| Compound | Case | Functional | Remark | Result |
|---|---|---|---|---|
| amorphous SiO2 with an areal OH density of 4.1 groups/nm² | reaction O-H* + O-Mg(C5H5)* → (O)2Mg* + CpH (later ligand exchange; following O-H* + MgCp2 → O-Mg(C5H5)* + CpH; the grafted Mg is bonded to one O and one OH of the surface), A = 1.45 nm² per surface cell | ωB97M-V//r²SCAN+rVV10 | r2SCAN+rVV10 missed its lab check on barriers; one patch of a glass that a learned potential made | Ea 0.75 eV; reverse activation barrier measured from the adsorbed final state 0.66 eV; energetic span of the reaction path, desorption included (largest rise from any state to a later one) 1.49 eV |
| CH3/Si(111) at 1 ML coverage (one CH3 on every topmost Si) | etch step (*Si)3Si(CH3) + HF(g) + HF(g) → (*Si)2SiF(CH3) + *SiH + HF(g) (HF breaking the Si-Si back bond, with a second HF as the proton's relay), simulation cell of 1.15 nm² | r²SCAN+rVV10 | this method missed its lab check on barriers | energy barrier from the adsorbed reactants to the transition state 1.76 eV; ΔETS vs. isolated reactants 1.22 eV; E(TS) − E(adsorbed products) 1.49 eV; overall reaction barrier, taken as the greatest climb from any state to a later one on the energy profile including desorption 1.76 eV |